Within DD-PBE0 on HSE06 geometries, Hf-site Ti (Ti(Hf)) in ferroelectric orthorhombic hafnium(IV) oxide (charge -2, spin 1, about C1 symmetry, nucleus: Hf with 7 O at 2.06 to 2.23 Å, 3.38 Å from the atom with the most spin) (remark: the electron may be partly the host's own) is found to have an atomic spin population (Voronoi partitioning) of 0.010 electrons.

A surface Ni atom (bonded to 5 Si, and to Ta of the adsorbate; level with the adsorbate-free surface's top heavy atom) beside reacted Ta(NMe2)5 (split into C8H24N4Ta (on Ni and Si) and C2H6N (on Ni and Si)) on clean NiSi(010) surface (indexed in Pnma with b as the shortest axis) (θ = 0.44 nm⁻²) was studied in r2SCAN ΔSCF on r2SCAN+rVV10 geometries (remark: its lab check passed, but had no case like this; the thin slab distorts; the surface is metastable, as it has a lower form; other products may be lower), where its Ni 2p3/2 relative binding energy (substrate line set to zero) equals -0.38 eV, its initial-state contribution to the Ni 2p3/2 core-level shift relative to the substrate peak equals -0.30 eV and its core-hole screening contribution to the Ni 2p3/2 BE shift relative to the substrate signal equals -0.08 eV.

Within r2SCAN, a Ca interstitial defect (Ca(i)) in theta-aluminum(III) oxide (lowest-energy structure on the migration pathway) (remark: not checked against measurements) is found to have a lowest diagonal component of the elastic dipole tensor in its principal axes, for charge state +2 and a Fermi level at the valence band edge (positive if it swells the crystal) of 15.8 eV, an intermediate principal value of the elastic dipole tensor (positive = expansive) for charge state +2, Fermi level at the VBM of 19.6 eV and a largest principal elastic dipole component, q = +2, Fermi level referenced to and set at the VBM (positive sign for lattice dilation) of 39.5 eV.

Rh(100) with an adlayer of Cl atoms (A = 1.16 nm²) was studied in rev-vdW-DF2 (remark: lies above a mixture of thinner and denser layers in rev-vdW-DF2), where its WF at 11.2 per nm² equals 5.56 eV and its average net Bader charge on each adsorbate at 11.2 nm^-2 equals -0.31 e.

a vacancy on the Si site near the interface of SiO2 and relaxed Si0.75Ge0.25 (001) (Si0.75Ge0.25 side of interface 1, d = 7.9 Å, NN = 1 Ge + 3 Si) was studied in HSE06 (remark: one site in one model; one charge is only metastable; this method missed its lab check), where its thermodynamic charge transition level ε(+2/+1) referenced to the Si0.75Ge0.25 valence band maximum equals -0.30 eV, its distance below the Si0.75Ge0.25 CBM of the Fermi level at which charge states +2 and +1 have equal formation energy equals 1.31 eV, its Fermi level above the amorphous SiO2 VBM at which charge states +2 and +1 have equal formation energy equals 3.86 eV, its Ec − E(+2/+1), amorphous SiO2 equals 3.61 eV, its thermodynamic charge transition level ε(+1/0) referenced to the Si0.75Ge0.25 valence band maximum equals -0.04 eV and its distance below the Si0.75Ge0.25 CBM of the Fermi level at which charge states +1 and 0 have equal formation energy equals 1.05 eV.

The Cu-S pair (Cu on Mo's site and S on Mo's site) in Mo (Im-3m) (108-site supercell, 2.96 Å apart, on lattice sites 2.73 Å apart, sharing no host neighbours) was studied in RPBE on rescaled r2SCAN geometries (remark: the same calculation in r2SCAN missed its lab check on indium's pairs in Cu and Ag), where its binding energy Eb (positive values indicate an attractive interaction) equals 0.098 eV.

Within r2SCAN, an O atom (bonded to 3 Ga; 3.87 Å from the defect) at interstitial H (charge -1; as a hydroxyl; nearest metals Ga at 2.4 Å, Ga at 2.5 Å, Ga at 2.6 Å, Ga at 2.6 Å and Ga at 2.9 Å) in amorphous-phase Ga2O3 (remark: not checked against measurements; a learned potential made the glass; metals trap two of the electrons; includes a lasting rearrangement of the glass; without the cell's charged background, about 0.2 eV higher per unit of positive charge; with the core hole its sign may differ) is found to have an initial-state O 1s core-level binding energy shift relative to the O average in the defect-free film of -0.89 eV and an initial-state O 1s core-level binding energy shift relative to the same atom in the defect-free structure of 0.06 eV.

Within r2SCAN molecular dynamics, the recoil ejection of CuCl from the surface of (100) surface of copper, initially bare, with 1.0 chlorine atoms added per square nanometer (outward-normal kick to the whole CuCl group incl. shared ligands, 8 Cu-Cu and 3 Cl-Cu bonds to the surface, Cu 1.67 Å below the highest atom, 1.01 nm² cell, 0 K, single trajectory at 5.193 eV recoil) is found to have a maximum atomic displacement in the slab as the CuCl clears the surface of 0.11 angstrom.

tetragonal (P42/nmc) Hf0.5Zr0.5O2 with Ba on 6.25% of the cation sites and Nb on 12.5% of the cation sites (stress-free, one quasi-random Hf13Zr13Nb4Ba2O64 cell) was studied in r2SCAN (remark: not checked against measurements; the tetragonal cell is distorted, and is tetragonal only on average; the cell is held, and may deform if free), where its orientationally averaged ε∞ equals 4.85.

F on O's site in amorphous Ga-Zn oxide (Ga:Zn = 1:1) (at an O site originally bonded to Ga at 1.85 Å, Ga at 1.86 Å, Ga at 1.87 Å) was studied in HSE06 (relaxed in HSE06) (remark: a learned potential made the glass; not checked against measurements; one site in one model), where its reaction energy Er for occupying the vacant O site from ½F2 (charge state going from 0 to +1, electron chemical potential at the CBM, negative if downhill) equals -3.57 eV and its reaction energy Er for occupying the vacant O site from ½F2 (charge state going from +2 to +1, electron chemical potential at the CBM, negative if downhill) equals -5.44 eV.

Within RPBE//rev-vdW-DF2, the surface reaction Al(C2H5)3* + ZrF4* → Al(C2H5)3F* + ZrF3* on an Al-terminated (110) slab of D0_23 ZrAl3 (remark: the barrier may be too low, as DFT didn't follow the whole path) is found to have an Ea relative to separately adsorbed reactants of 1.03 eV.

Within PBEsol on HSE06 geometries, N on O's site next to N on O's site in InGaZnO4 (P2/m) (Ga and Zn ordered in rows, charge +2, spin 1, on the O site with 2 Ga and 2 Zn at a mean 1.99 Å and the O site with 3 In and 1 Zn at a mean 2.12 Å, about C1 symmetry, nucleus: N with 1 N at 1.29 Å, 1 Zn at 2.01 Å and 1 In at 2.22 Å, part of the defect and with the most spin) (remark: the ground state is unsure) is found to have an isotropic ¹⁴N hfcc of 11.0 MHz, a dipolar hyperfine coupling T of ¹⁴N (A∥ = A_iso + 2T) of -11.7 MHz, a quadrupolar coupling constant CQ for nitrogen-14 of 0.85 MHz and an atomic spin population (Voronoi partitioning) of 0.887 electrons.